Simulation summary

Calculations on HfZrNb2N4 (space group Pmm2) with PET-MAD-S 1.6 (machine-learned potential) yield a ΔH_mix relative to HfNbN2 (P-6m2) and ZrNbN2 (P-6m2) of -1.086 meV per atom.